At the r2SCAN meta-GGA level, Ba$_2$NdSbO$_6$ (Fm$\bar{3}$m) shows an electron density of states mass of 0.39 m_e, an effective density of conduction states at 300 K of 6.2e+18 per cm³, a distance to the next conduction band of 0.19 eV, a hole mass of 2.5 m_e, a hole density of states mass of 7.9 m_e and an effective density of valence states at 300 K of 5.6e+20 per cm³. According to r2SCAN meta-GGA, Ni$_8$Sb (I4/mmm) has a states at the Fermi level per eV per atom of its element (Ni 3d) of 1.09, a states at the Fermi level per eV per atom of its element (Sb 5s) of 0.096 and a states at the Fermi level per eV per atom of its element (Sb 5p) of 0.21.